DFT results

perovskite SrTiO3 ((001) film at +0.5% biaxial strain, space group Ima2, pseudocubic axes a ≤ b) was studied in DFT-LDA (remark: not checked against measurements; the cell is polar, so this may be a frozen ferroelectric's response; its symmetry isn't settled; omits the quantum motion that keeps real SrTiO3 non-polar), where its ionic polarization calculated from formal charges equals 8.5 μC cm⁻². Within DFT-LDA, rutile-structured TiO2 with Ti-site co-substitution of 1 Y and 1 Ta per 8-f.u. supercell (lowest arrangement found, stress-free, space group Cm, the ideal rutile cell's axes a ≤ b) (remark: not checked against measurements; the cell is polar, so this may be a frozen ferroelectric's response; undoped rutile TiO2 comes out much too soft; includes local shifts around the defects) is found to have an ionic polarization calculated from formal charges of 3.2 μC cm⁻². Within DFT (PBEsol), perovskite KNbO3 ((001) film at 0% biaxial strain, space group R3m, pseudocubic axes a ≤ b) (remark: not checked against measurements; the cell is polar, so this may be a frozen ferroelectric's response) is found to have an ionic polarization calculated from formal charges of 24.9 μC cm⁻². perovskite-phase SrTiO3 ((001) film clamped to the lattice of SrMoO3, space group Ima2, pseudocubic axes a ≤ b) was studied in DFT-LDA (remark: not checked against measurements; the cell is polar, so this may be a frozen ferroelectric's response; omits the quantum motion that keeps real SrTiO3 non-polar), where its ionic polarization calculated from formal charges equals 20.4 μC cm⁻². perovskite-phase SrTiO3 ((111) film clamped to the lattice of SrIrO3, space group Cc, pseudocubic axes a ≤ b ≤ c) was studied in DFT (PBEsol) (remark: not checked against measurements; functionals disagree on how polar it is; the cell is polar, so this may be a frozen ferroelectric's response; its symmetry isn't settled; omits the quantum motion that keeps real SrTiO3 non-polar), where its ionic polarization calculated from formal charges equals 16.9 μC cm⁻². Within DFT-LDA, a rutile (100) TiO2/ZrO2 SL (1 and 3 cation planes in turn, stress-free, space group P2, the ideal rutile cell's axes) (remark: not checked against measurements; the cell is polar, so this may be a frozen ferroelectric's response; undoped rutile TiO2 comes out much too soft) is found to have an ionic polarization calculated from formal charges of 13.1 μC cm⁻². rutile TiO2 with 1 Ti replaced by Sn in a supercell of 8 formula units ((101) film clamped to the lattice of SnO2, space group P1, the ideal rutile cell's axes) was studied in DFT (PBEsol) (remark: not checked against measurements; for one orientation of the dopants; the cell is polar, so this may be a frozen ferroelectric's response; undoped rutile TiO2 comes out much too soft; includes local shifts around the defects), where its ionic polarization calculated from formal charges equals 7.4 μC cm⁻². Within DFT (PBEsol), BaTiO3 in the perovskite structure with 1 vacant Ba site and 1 vacant O site for every 8 formula units (lowest arrangement found, stress-free, space group Cm, pseudocubic axes a ≤ b ≤ c) (remark: not checked against measurements; the cell is polar, so this may be a frozen ferroelectric's response; includes local shifts around the defects) is found to have an ionic polarization calculated from formal charges of 17.8 μC cm⁻².